Simulation summary

We ran HSE06 on r²SCAN geometries on an O atom (bonded to 1 In, 1 Ga and 1 Zn; to 2 In, 1 Ga and 1 Zn without the defect; 1.90 Å from the defect) at interstitial H (charge -1; as a hydroxyl; nearest metals Ga at 2.3 Å, In at 2.6 Å, Zn at 3.0 Å, Ga at 3.1 Å and In at 3.1 Å) in amorphous InGaZnO4 of low density (4.75 g/cm³) (remark: such values missed their lab check; a learned potential made the glass; metals trap two of the electrons, and in HSE06 such forms are almost never as stable as charge +1) and found that its quadrupole coupling C_Q of ¹⁷O is -3.95 MHz.